Computed values

| compound | space group | case | method | density of electronic states g(E) within roughly 0.4 eV on either side of the Fermi level [states/eV per atom] |
|---|---|---|---|---|
| Y$_{8}$ZnTe$_{4}$Se$_{3}$ | R$\bar{3}$m | neutral interstitial Te (Te$_{i}$), 32-atom cell | HISS | 0.374 |
| Pd2Ni2GeSi | P4mm | neutral Pd vacancy (next to 4 Ge, 4 Ni, 4 Pd and 1 Si), 24-atom cell | r²SCAN | 0.248 |
| Ba-Rh-Zn compound BaRh$_{2}$Zn$_{2}$ | I4/mmm | La on the Ba site (La$_{Ba}$), 1 in 5 | HSE | 0.221 |
| NbWS$_{2}$Se$_{2}$ | Cm | neutral Cu in an interstitial position (Cu$_{i}$), 24-atom cell | r²SCAN+rVV10+SOC | 0.343 |
| Sc-Pd-Al compound Sc$_{2}$Pd$_{3}$Al | P$\bar{3}$m1 | In on the Al site (In$_{Al}$), 1 in 8 | HSE | 0.430 |
| hafnium tantalum niobium carbide (HfTaNbC$_{3}$) | P3m1 | B on the C site (B$_{C}$) (site 5 of 6), 1 in 24 | r²SCAN+SOC | 0.358 |
| lanthanum rhodium palladium boride (La$_{2}$Rh$_{2}$Pd$_{4}$B) | P4/mmm | In on the Pd site (In$_{Pd}$) (13-fold site), 1 in 16 | HSE | 0.074 |
| indium monobismuthide | P4/nmm | Hf on the In site (Hf$_{In}$), 1 in 16 | HSE | 0.233 |